DFT results

crystal; space group; system; theory; remark; surface energy per unit area [J/m²]
NiRuHfSi2; #119; (100) surface plane, thickness t = 7.6 Å; LDA; doubtful: it includes the strain energy of another functional's geometry; 2.64
Ca3PtGa3Sn2; P-62m; (10-10) surface, 12.5 Å film; r2SCAN; -; 0.79
MoWLa2C3; #8; (010) surface plane, thickness t = 3.4 Å; HSE06; doubtful: it includes the strain energy of another functional's geometry; 1.55
GaAuZr4N2; #187; (11-20) surface plane, thickness t = 8.1 Å; r2SCAN; -; 1.80
AuNiTi2; #99; (110) surface plane, thickness t = 8.9 Å; r2SCAN; -; 1.67
InGaNAs; Pmc21; (110) surface, 9.9 Å film; PET-OMAD-S (machine-learned potential); -; 0.66
Pd8NbTi2; #12; (100) surface plane, thickness t = 13.2 Å; r2SCAN; -; 2.12
YbHg2; P6/mmm; (11-20) surface, 9.7 Å film; PBEsol; -; 0.95
Zn3Ir2Ca3; #63; (001) surface plane, thickness t = 7.4 Å; PBEsol; -; 0.96
GaVO2; #166; (11-20) surface plane, thickness t = 5.5 Å; PBEsol; -; 1.12
CoSc2Mg2; #139; (110) surface plane, thickness t = 8.8 Å; PBEsol; -; 1.13
Ru2CoNiGe4; Cm; (010) surface, 9.3 Å film; PBEsol; -; 1.82